an O vacancy with 2 N in place of 2 O beside it near the interface of amorphous HfO2 on amorphous In2O3, 0.6 Å into the amorphous In2O3 from interface 1
functional: TASK
remark: one site in one model; one charge is only metastable; the glass itself may hold the carrier; the defect moves or rebonds away from this site; a nearby site is lower; a lower state of another sort isn't counted; includes a wider rearrangement of the stack; an unsure charge correction; the same calculation in HSE06 missed its lab check
transition level above valence band of amorphous In2O3 (+4/+3): -0.24 eV